DFT results

YCu3O4 in Pm-3n, substitutional P on the O site (PO), 1 of 16 replaced by HSE06 -> density of states within about 0.4 eV of the Fermi level 0.274 states/eV per atom
CrCo2Zn2 in I4/mmm by LDA -> density of states within about 0.4 eV of the Fermi level 0.763 states/eV per atom
Ca5GaGe2 in I4/mcm by HSE06 (remark: doubtful: the average over energy may be far from the value at the Fermi level itself, and can even change the other way) -> density of states within about 0.4 eV of the Fermi level 0.492 states/eV per atom
YScSn in P4/nmm, neutral Sc monovacancy (VSc), 24 atoms per supercell by r2SCAN -> density of states within about 0.4 eV of the Fermi level 0.974 states/eV per atom